{"compound": "diamond cubic Si", "space_group": "Fd-3m", "system": "Bi on a lattice site adjacent to Se on a lattice site, charge 0, spin 1/2, about C3v symmetry, nucleus: Si with 4 Si at 2.36 Å, 3.66 Å from the atom with the most spin, mean of 6 alike", "method": "HSE06", "remark": "probably depends on the cell's size", "Voronoi spin population of the atom [electrons]": 0.013, "s-orbital spin population in the atom's PAW sphere [electrons]": 0.002, "p-projected spin magnetization within the atom's PAW sphere [electrons]": 0.001, "d-orbital spin population in the atom's PAW sphere [electrons]": 0.001}
{"compound": "bare Cu(111)", "system": "C atom (bonded to 3 H and C; 3.5 Å above the adsorbate-free surface's top heavy atom; one of 3 alike) of intact adsorbed Si(OEt)4, coverage 0.67 per nm²", "method": "RPBE ΔSCF on r²SCAN+rVV10 geometries", "remark": "not checked against measurements", "core-level C 1s binding-energy shift (relative to C bonded to 3 H and C in gaseous Si(OEt)4, after adding the adsorbate-free surface's work function) [eV]": -0.59}
{"compound": "β-MoSi2", "system": "Au in an interstitial position", "method": "DD-RSH-CAM", "distance between Au and its nearest neighbor Si in the +1 charge state [Å]": 2.21, "distance between Au and its nearest neighbor Si in the -1 charge state [Å]": 2.22}
{"compound": "zinc cluster (n = 3) on a monolayer WS2 support", "system": "no chemical reaction with the support", "method": "rev-vdW-DF2", "remark": "the same calculation in r2SCAN+rVV10 missed its lab check; the heaped form may be barely stable, or a saddle", "E(heaped or upright) − E(flat-lying) [eV]": 0.28}
{"compound": "amorphous indium-gallium oxide (3:1 In:Ga)", "system": "O atom (bonded to 4 In; 3.34 Å from the defect) at an O vacancy (charge +2; the missing O was bonded to 3 In and 1 Ga; nearest metals In at 2.1 Å, Ga at 2.4 Å, In at 2.5 Å, In at 2.7 Å and Ga at 3.3 Å)", "method": "HSE06 on r²SCAN geometries", "remark": "such values missed their lab check; a learned potential made the glass", "¹⁷O QCC (C_Q) [MHz]": -2.49}
{"compound": "the reaction Mo(NH3)P(PF3)3* → Mo(NH3)(PF3)3* + P* on Mo/N-terminated β-Mo2N(001)", "method": "RPBE//rev-vdW-DF2", "remark": "this method puts whole depositions too far uphill", "surface reaction energy ΔE, each adsorbate in its own cell [eV]": -0.34}
{"compound": "α-cristobalite SiO2(101) surface with 4.9 single silanol groups per nm²", "system": "band of the O-H stretch of hydrogen-bonded OH bonded to Si (the lower in wavenumber of 2 such; one mode per cell) at the reacting site before the step Sn-O-H* + HfCl4 → Sn-O-HfCl3* + HCl (earlier: SnCl4 binds at O-H and loses Cl as HCl, then H2O replaces the grafted group's Cl with OH, releasing HCl (three times)), supercell cross-section 1.6 nm²", "method": "rev-vdW-DF2", "remark": "such values missed their lab check in r2SCAN+rVV10", "harmonic frequency ω [1/cm]": 3236}
{"compound": "In-Ga-Zn oxide (amorphous, 2:3:1 metal atomic ratio)", "system": "Ga atom (bonded to 5 O; 3.64 Å from the defect) at an O vacancy (charge 0; the missing O was bonded to 1 In, 2 Ga and 1 Zn; nearest metals In at 1.6 Å, Ga at 1.7 Å, Ga at 2.3 Å, Zn at 2.8 Å and Ga at 3.4 Å)", "method": "r2SCAN", "remark": "such values missed their lab check; a learned potential made the glass", "nuclear quadrupole coupling constant C_Q of ⁷¹Ga [MHz]": 9.5, "EFG asymmetry parameter η": 0.28}
{"compound": "alpha-Al2O3", "space_group": "R-3c", "system": "Pd substitutional on Al, charge -2, spin 1/2, about C1 symmetry, nucleus: Al with 6 O at 1.82 to 2.07 Å, 2.8 Å from the atom with the most spin", "method": "r²SCAN on HSE06 geometries", "remark": "the isotropic part lacks core polarization", "²⁷Al isotropic hyperfine coupling constant [MHz]": -3.93, "²⁷Al anisotropic hyperfine constant b (A∥ = a + 2b) [MHz]": 0.76}
{"compound": "fcc Pt", "system": "diffusion of Pt-site Ni via Pt vacancies, path: the lowest for long-range travel", "method": "RPBE", "migration energy barrier [eV]": 1.08}
{"compound": "3C-SiC(001) 2×1 covered by H", "system": "reaction SiCl2(g) + H* → SiHCl2* (insertion in a surface bond) at a surface Si atom, periodic surface cell, 1.52 nm²", "method": "transition-state theory on RPBE//r²SCAN+rVV10", "remark": "not checked against measurements", "log rate (base 10, s⁻¹ per free site) with the gas at 1 Torr as the initial state, at 1100 °C": -1.9, "log rate (base 10, s⁻¹ per free site) with the gas at 1 Torr as the initial state, at 1350 °C": -1.3, "log rate (base 10, s⁻¹ per free site) with the gas at 1 Torr as the initial state, at 1600 °C": -0.8}
{"compound": "o-HfO2", "space_group": "Pca2_1", "system": "Si substitutional on Hf adjacent to a native O interstitial, charge +2, at a 3-fold site of O, C1 symmetry, local vibrational mode: the 3rd highest of 4", "method": "HSE06 at r²SCAN's lattice", "remark": "its lab check passed, but had no case like this", "harmonic frequency ω [1/cm]": 893}
{"compound": "a-Si3N4 with 4.3 NH2/nm² and 4.3 NH/nm²", "system": "etch step (*N)2SiF2 + HF(g) + HF(g) → (*N)SiF3 + *NH + HF(g) (HF breaking the Si-N back bond, with a second HF as the proton's relay; once the site has reacted with 1 HF), at the silicon atom that originally has 1.59 and 1.60 Å Si-F bonds and 1.71 and 1.73 Å Si-N bonds, losing the 1.71 Å bond, 1.16 nm² per cell", "method": "RPBE//r²SCAN+rVV10", "remark": "not checked against measurements; a better way to the gas may need less; its edge-sharing tetrahedra may be unusually reactive; one patch of a glass that a learned potential made; one site of one small amorphous model; the surface is metastable, as it has a lower form", "E_des of the gaseous product [eV]": 0.12}
{"compound": "vacuum-separated Hf0.5Zr0.5O2 (111) slab containing 6 cation planes and constructed from the non-centrosymmetric orthorhombic structure (space group Pca2_1)", "system": "polar axis c, Hf and Zr in alternate planes, with 1 × (OH⁻ added on the positive face and H⁺ added on the negative face), doped with 1 Sr for Hf and 1 O vacancy per 45 Å² cell, dopants in the outermost cation layer at the polarization's negative face", "method": "r²SCAN+rVV10", "remark": "not checked against measurements; includes a lasting rearrangement of the host", "effective coordination number averaged over Sr sites": 6.6, "mean Sr bond distance [Å]": 2.504, "mean Bader charge q_B of strontium [e]": 1.64, "shortest Sr–V_O distance [Å]": 1.92, "mean Δ(bond vector) far from dopants [Å]": 0.00}
{"compound": "MgZnO2, Pmc2₁ phase, with 6.25% of Mg replaced by In (1.3 × 10^21 cm^-3)", "system": "ordered alloy, neutral dopants in a periodic supercell, undoped r2SCAN lattice parameters, without SOC", "method": "LAK on r²SCAN geometries", "remark": "not checked against measurements", "number of free electrons per dopant atom": 1}
{"compound": "Cu-for-Si substitution at the commensurate tetragonal MoSi2(110)/bcc Ta(110) interface", "system": "solute coverage 1 atom per 1.06 nm², 3:7 coincidence cell, 24.7° rotation, Ta strained 1.4% and -3.1%", "method": "RPBE", "remark": "the same calculation in r2SCAN missed its lab check; an idealized interface, with no sites tried inside the Ta; the conductor would break within itself first", "Rice-Wang change in work of separation per solute atom, solute on the MoSi2 fracture surface (negative if embrittling) [eV]": -0.75}